Calculated properties

According to r2SCAN, host-atom diffusion in bulk Rh (remark: this method missed its lab check) has a migration barrier of the Rh vacancy of 1.89 eV and a migration barrier of the Rh self-interstitial of 0.26 eV. According to RPBE, Rh self-diffusion along the coincidence interface of Rh(111) with N-terminated TiN(111) (16:13 lattice match, 13.9° rotation, strains of -0.4% and -0.4% in TiN) (remark: the same calculation in r2SCAN missed its lab check; an idealized interface) has a diffusion barrier of the Rh vacancy along [-101] of 1.24 eV, a diffusion barrier of the Rh vacancy along [1-21] of 1.24 eV, an E_m(Rh_i) along [-101], self-interstitial of 1.41 eV and an E_m(Rh_i) along [1-21], self-interstitial of 1.41 eV.